Simulation summary

When a W atom (in ClOW; bonded to O and Cl, and to 3 W of the surface) of reacted WOCl4 (split into ClOW (on W) and 3 × Cl (on W)) on bare W(110) (coverage 0.88 per nm²) is calculated with PBEsol ΔSCF on r2SCAN+rVV10 geometries (remark: its lab check passed, but had no case like this; other products may be lower; less sure for a transition metal in a compound), the W 4f7/2 core-level binding energy relative to E_F (calibrated against one experimental peak) is 31.50 eV and the XPS chemical shift of W 4f7/2 from the substrate component is 0.11 eV.